Simulation summary

With DFT-PBE, we obtain for HfTiO<sub>4</sub>(010) surface [Pc, no. 7] (slab thickness = 15.0 Å) a calculated smallest direct gap of 2.911 eV.

Calculations on a free-standing 2D crystal of Janus SnSSe (3-layer) with DFT (LDA) yield a calculated smallest direct gap of 1.008 eV.